Simulation summary

compound	case	method	remark	result
ligand-exchange pathway from RuO(CH₃)₂F₂ + Al(CH₃)₃ to RuO(CH₃)₃F + Al(CH₃)₂F in the gas phase	-	ωB97X-D3(BJ)	-	ΔSr(T = 298 K, P = 1 bar) 6.9 J/(mol K); ZPE correction to ΔH_rxn 5.7 kJ/mol
gas-phase abstraction SiH(N(CH3)2)3 + OH → SiH(N(CH2)(CH3))(N(CH3)2)2 + H2O	-	ωB97X-D3(BJ)	-	ΔSr(T = 298 K, P = 1 bar) 18.1 J/(mol K); ZPE correction to ΔH_rxn -2.0 kJ/mol
the gas-phase protolysis SnCl2 + CH3SH → Sn(CH3S)Cl + HCl	-	ωB97X-D3(BJ)	-	ΔSr(T = 298 K, P = 1 bar) -18.1 J/(mol K); ZPE correction to ΔH_rxn -3.3 kJ/mol
the gas-phase ligand exchange SnH2Cl2 + BH3 → SnH3Cl + BH2Cl	-	ωB97X-D3(BJ)	-	ΔSr(T = 298 K, P = 1 bar) 8.5 J/(mol K); ZPE correction to ΔH_rxn 0.6 kJ/mol
gas-phase Si₂H₆ activation by IrH(CO)₃ through oxidative addition to yield IrH(SiH₃)₂(CO)₃	-	ωB97X-D3(BJ)	-	ΔSr(T = 298 K, P = 1 bar) -168.4 J/(mol K); ZPE correction to ΔH_rxn 11.8 kJ/mol
oxidative addition reaction Ir(Me-amd)(CO)(g) + SiH₂Cl₂(g) → IrH(Me-amd)(SiHCl₂)(CO)(g)	Me-amd: N,N'-dimethylacetamidinate	ωB97X-D3(BJ)	-	ΔSr(T = 298 K, P = 1 bar) -186.4 J/(mol K); ZPE correction to ΔH_rxn 5.4 kJ/mol
ligand-exchange pathway from IrCl(CO)₃ + Al(CH₃)₃ to Ir(CH₃)(CO)₃ + Al(CH₃)₂Cl in the gas phase	-	ωB97X-D3(BJ)	-	ΔSr(T = 298 K, P = 1 bar) 9.1 J/(mol K)
the gas-phase ligand exchange MoO2(acac)2 + Al(CH3)2Cl → MoO2(acac)Cl + Al(acac)(CH3)2	acac: acetylacetonate	ωB97X-D3(BJ)	-	ΔSr(T = 298 K, P = 1 bar) 5.3 J/(mol K); ZPE correction to ΔH_rxn 1.3 kJ/mol
ligand-exchange pathway from AlH(CH₃)₂ + SiCl(CH₃)₃ to AlH(CH₃)Cl + Si(CH₃)₄ in the gas phase	-	ωB97X-D3(BJ)	-	ΔSr(T = 298 K, P = 1 bar) -17.0 J/(mol K); ZPE correction to ΔH_rxn 3.8 kJ/mol
gas-phase protolysis SiCl(CH3)3 + CH3C(O)OH → SiCl(CH3)2(OC(CH3)(O)) + CH4	-	ωB97X-D3(BJ)	-	ΔSr(T = 298 K, P = 1 bar) -26.4 J/(mol K); ZPE correction to ΔH_rxn -3.9 kJ/mol
gas-phase formation of MoOBrCl₃ and HCl from MoOCl₄ and HBr by protonolysis	-	ωB97X-D3(BJ)	-	ΔSr(T = 298 K, P = 1 bar) 10.9 J/(mol K); ZPE correction to ΔH_rxn 0.5 kJ/mol
the gas-phase protolysis Si(OCH3)4 + PH3 → CH3OSi(OCH3)(PH2)OCH3 + CH3OH	-	ωB97X-D3(BJ)	-	ΔSr(T = 298 K, P = 1 bar) 28.1 J/(mol K); ZPE correction to ΔH_rxn 5.9 kJ/mol
gas-phase protolysis of the scandium complex Sc(N(CH₃)₂)3 by HI to give Sc(N(CH₃)₂)2I + HN(CH₃)₂	-	ωB97X-D3(BJ)	-	ΔSr(T = 298 K, P = 1 bar) 31.4 J/(mol K); ZPE correction to ΔH_rxn 18.9 kJ/mol
the gas-phase addition MoOCl3 + HI → Mo(OH)Cl3I	-	ωB97X-D3(BJ)	-	ΔSr(T = 298 K, P = 1 bar) -150.4 J/(mol K); ZPE correction to ΔH_rxn 15.5 kJ/mol
gas-phase formation of SiH₃OC(CH₃)(O) and HN(CH₃)₂ from SiH₃N(CH₃)₂ and CH₃C(O)OH by protonolysis	-	ωB97X-D3(BJ)	-	ΔSr(T = 298 K, P = 1 bar) -6.4 J/(mol K); ZPE correction to ΔH_rxn 2.0 kJ/mol
gas-phase protolysis Ni(CH2CHCH2)Cp + HBr → NiCpBr + CH3CHCH2	-	ωB97X-D3(BJ)	-	ΔSr(T = 298 K, P = 1 bar) 45.8 J/(mol K); ZPE correction to ΔH_rxn 8.6 kJ/mol
gas-phase reaction WCl5 + SiH3OH → W(OSiH3)Cl4 + HCl	second reactant: a molecular model of a lone silanol, in its smallest model; surface modeled: silica	ωB97X-D3(BJ)	-	ΔSr(T = 298 K, P = 1 bar) -14.2 J/(mol K); ZPE correction to ΔH_rxn -7.3 kJ/mol
the gas-phase ligand exchange RuOF4 + SiH3N(CH3)2 → RuO(N(CH3)2)F3 + SiH3F	-	ωB97X-D3(BJ)	-	ΔSr(T = 298 K, P = 1 bar) -6.8 J/(mol K)
the gas-phase protolysis TiBr4 + CH3OH → Ti(CH3O)Br3 + HBr	-	ωB97X-D3(BJ)	-	ΔSr(T = 298 K, P = 1 bar) 8.8 J/(mol K)
gas-phase reaction MoCp2 + B(OH)(OSiH3)2 → MoH(OB(OSiH3)2)Cp2	second reactant: a molecular model of boron's hydroxyl; surface modeled: silica	ωB97X-D3(BJ)	-	ΔSr(T = 298 K, P = 1 bar) -208.3 J/(mol K); ZPE correction to ΔH_rxn 6.7 kJ/mol
the gas-phase insertion Ni(tmeda)Cl2 + SiF2 → Ni(SiClF2)(tmeda)Cl	tmeda: tetramethylethylenediamine	ωB97X-D3(BJ)	-	ΔSr(T = 298 K, P = 1 bar) -200.3 J/(mol K); ZPE correction to ΔH_rxn 10.6 kJ/mol
gas-phase HBr activation by CuCl through oxidative addition to yield CuHBrCl	-	ωB97X-D3(BJ)	a species has a lower, rearranged form; a species is a high-lying triplet, not what would really form	ΔSr(T = 298 K, P = 1 bar) -105.8 J/(mol K); ZPE correction to ΔH_rxn 2.2 kJ/mol
gas-phase reaction Ru(C2H5)Cp(CO)2 + SiCl(OSiH3)3 → RuCpCl(CO)2 + Si(OSiH3)3(CH2CH3)	second reactant: a molecular model of a chloride; surface modeled: silica	ωB97X-D3(BJ)	-	ΔSr(T = 298 K, P = 1 bar) 0.9 J/(mol K)
gas-phase reaction Ti(NMe2)(OMe)3 → Ti(OMe)3 + NMe2	-	PBE0-D3(BJ)	not checked against measurements	reaction entropy change at 298 K, 1 bar 196 J/(mol K)